formula & system & theory & remark & relaxation contribution to the Al 2p3/2 chemical shift with respect to the substrate peak [eV] \\
\hline
AlN(0001), with three F for every four top Al atoms & surface Al atom (bonded to F and 3 N; 1.7 Å below the adsorbate-free surface's top heavy atom) beside intact adsorbed InMe3, coverage 1.00 per nm² & r2SCAN ΔSCF on r2SCAN+rVV10 geometries & its lab check passed, but had no case like this; the slab has an unscreened polarization field; partly dissociated, with a bond stretched by over 18%; at best metastable, as a reacted form is lower; a bond of the surface opens & 0.39 \\